First-principles data

LAK + Landauer transport run on H-doped Σ9 (114)[1-10] symmetric tilt grain boundary in fcc Rh, interstitial segregant, 0.82 atoms/nm² of boundary (remark: the same calculation in r2SCAN missed its lab check on pure metals' clean boundaries; may not be converged) finished: specific resistance added to the clean boundary's = 0.006 fΩ m², specific resistance = 0.405 fΩ m², mean electron reflection probability = 49.2 %, Landauer conductance per area = 1.215 ×10¹⁵ S/m²
PBEsol + spin-orbit coupling + Landauer transport run on interstitial O at an asymmetric Σ75 (3 -4 0)/(2 -11 10) GB in fcc Ir, 52.2°, number 1 of 132 candidate sites, most stable first, ranked by a machine-learned force field, solute areal density 0.9 nm⁻² (remark: the same calculation in r2SCAN missed its lab check on pure metals' clean boundaries) finished: specific resistance added to the clean boundary's = 0.024 fΩ m², specific resistance = 0.635 fΩ m², mean electron reflection probability (incident from the (3 -4 0) grain) = 55.4 %, mean electron reflection probability (incident from the (2 -11 10) grain) = 54.9 %, Landauer conductance per area = 0.8678 ×10¹⁵ S/m²
LAK + Landauer transport run on P in the core of the Σ13 (431)[-111] STGB in FCC Cu, taking the place of copper atoms, 1.02 solute atoms per square nanometre (remark: the same calculation in r2SCAN missed its lab check on pure metals' clean boundaries; may not be converged) finished: specific resistance added to the clean boundary's = 0.084 fΩ m², specific resistance = 0.230 fΩ m², mean electron reflection probability = 21.0 %, Landauer conductance per area = 0.9118 ×10¹⁵ S/m²
r2SCAN + Landauer transport run on Mn at the Σ9 (221)[1-10] symmetric tilt grain boundary in bcc Mo, taking the place of molybdenum atoms, 3.36 solute atoms per square nanometre (remark: this method missed its lab check on pure metals' clean boundaries; the functionals differ widely on the added resistance; what a magnetic solute adds depends strongly on the functional; the functionals differ on the solute's moment; may not be converged) finished: specific resistance added to the clean boundary's = -0.041 fΩ m², specific resistance = 0.853 fΩ m², mean electron reflection probability = 50.5 %, Landauer conductance per area = 0.5924 ×10¹⁵ S/m²
r2SCAN + Landauer transport run on Zn at the Σ9 (114)[1-10] symmetric tilt grain boundary in bcc W, taking the place of tungsten atoms, 1.17 solute atoms per square nanometre (remark: this method missed its lab check on pure metals' clean boundaries; may not be converged) finished: specific resistance added to the clean boundary's = 0.030 fΩ m², specific resistance = 1.35 fΩ m², mean electron reflection probability = 54.0 %, Landauer conductance per area = 0.4002 ×10¹⁵ S/m²
PBEsol + Landauer transport run on Ni substituting for Al at the Σ9 (221)[1-10] symmetric tilt grain boundary in CsCl-type RuAl, 1.25 solute atoms per nm² (remark: the same calculation in r2SCAN missed its lab check on pure metals' clean boundaries; may not be converged) finished: specific resistance added to the clean boundary's = 0.124 fΩ m², specific resistance = 0.943 fΩ m², mean electron reflection probability = 56.5 %, Landauer conductance per area = 0.5991 ×10¹⁵ S/m²
LDA + Landauer transport run on substitutional Mn (on Ti) at the (101) twin interface in Strukturbericht C54 TiSi2, 2.49 solute atoms nm⁻², cell setting with a shortest and c longest (remark: the same calculation in r2SCAN missed its lab check on pure metals' clean boundaries; what a magnetic solute adds depends strongly on the functional; the functionals differ on the solute's moment; may not be converged; its magnetic state is unsure) finished: specific resistance added to the clean boundary's = 1.13 fΩ m², specific resistance = 2.10 fΩ m², mean electron reflection probability = 57.4 %, Landauer conductance per area = 0.2731 ×10¹⁵ S/m²
r2SCAN + Landauer transport run on Sn substituting for Ni at the Σ9 (221)[1-10] symmetric tilt grain boundary in CsCl-type NiAl, 1.35 solute atoms per nm² (remark: this method missed its lab check on pure metals' clean boundaries; a lower structure may exist; may not be converged) finished: specific resistance added to the clean boundary's = 0 fΩ m², specific resistance = 1.11 fΩ m², mean electron reflection probability = 54.0 %, Landauer conductance per area = 0.4870 ×10¹⁵ S/m²
PBEsol + Landauer transport run on Ru substituting for Al at the Σ5 (310)[001] symmetric tilt grain boundary in L12 Al3Sc, 1.89 solute atoms/nm² (remark: the same calculation in r2SCAN missed its lab check on pure metals' clean boundaries; may not be converged) finished: specific resistance added to the clean boundary's = -0.11 fΩ m², specific resistance = 1.65 fΩ m², mean electron reflection probability = 48.9 %, Landauer conductance per area = 0.2969 ×10¹⁵ S/m²